Crystal	Space group	System	Method	Remark	Defect formation energy [eV]
Si5C3	P1	neutral V_C (site 3 of 3), supercell of 32 atoms, under carbon-rich conditions	DFT-PBEsol	doubtful: it relaxed to a cell whose proportions differ from the given one's by over 8%	0.5